Simulation summary

| Formula | Symmetry | Case | Method | Calculated band gap [eV] |
|---|---|---|---|---|
| monoclinic potassium bismuth cadmium oxide (KBiCdO₄) | P2/m | treated as non-magnetic | r2SCAN+rVV10 | 0.73 |